Calculated properties

When cyclo-CH$_{2}$CH$_{2}$CH$_{2}$CH$_{2}$CH$_{2}$ adsorbed on Mo(321) is calculated with optB88-vdW//rev-vdW-DF2 (remark: the same calculation in rev-vdW-DF2 missed its lab check on binding energies), the harmonic free energy of adsorption at 10 Pa (200 °C) is 0.57 eV, the harmonic free energy of adsorption at 10 Pa (300 °C) is 0.83 eV and the harmonic free energy of adsorption at 10 Pa (400 °C) is 1.08 eV.

When cymene adsorbed on Ru(10-15) (cymene: p-cymene) is calculated with r²SCAN+rVV10//rev-vdW-DF2 (remark: the same calculation in rev-vdW-DF2 missed its lab check on binding energies), the harmonic free energy of adsorption at 10 Pa (200 °C) is -1.95 eV, the harmonic free energy of adsorption at 10 Pa (300 °C) is -1.63 eV and the harmonic free energy of adsorption at 10 Pa (400 °C) is -1.32 eV.